{"formula": "ZnAl6As4S4", "sg": "I-4m2", "xc": "r2SCAN+rVV10", "net moment [μB per atom]": 0.00}
{"formula": "CoY2Si", "sg": "P63/mmc", "xc": "r²SCAN", "remark": "the magnetic order is undecided", "net moment [μB per atom]": 0.04}